Calculated properties

Within r2SCAN, ordered Si$_{0.875}$Ge$_{0.125}$ (R3, rhombohedral) is found to have a volume of 18.6 Å^3/atom.
Co2Ni3 (Immm) was studied in PET-OMat-S (machine-learned potential), where its volume equals 10.8 Å^3/atom.